Simulation summary

crystal & space group & theory & n$_∞$ & optical dielectric constant & real part of the complex refractive index at 589 nm & long-wavelength Δn & birefringence at a wavelength of 589 nm & ν$_d$ \\
\hline
MgGaAlS$_4$ & #82 & r²SCAN shifted to the HSE06 gap & 2.15 & 4.61 & 2.22 & 0.012 & 0.018 & 22 \\
Na$_2$AgYCl$_6$ & #146 & r²SCAN+rVV10 shifted to the HSE06 gap & 1.72 & 2.97 & 1.75 & 0.004 & 0.004 & 39 \\